{"compound": "m-HfO2", "system": "Bi atom occupying a Hf lattice site, charge 0, spin 1/2, about C1 symmetry, nucleus: O with 2 Hf at 2.06 to 2.07 Å and 1 Bi at 2.19 Å, 2.19 Å from the atom with the most spin", "method": "PBEsol on HSE06 geometries", "remark": "this charge is never the stable one", "isotropic hyperfine parameter a for ¹⁷O [MHz]": -11.4, "uniaxial hyperfine constant b of the oxygen-17 nucleus (A∥ = a + 2b) [MHz]": -12.3, "Voronoi spin population of the atom [electrons]": 0.078}